DFT results

Li4Cd2Si2SeS5Te2 (No. 1)
functional: DFT-PBEsol
atomic volume: 23 Å^3/atom

FeCo3Pd2 (No. 156)
functional: EAM (force field)
atomic volume: 13 Å^3/atom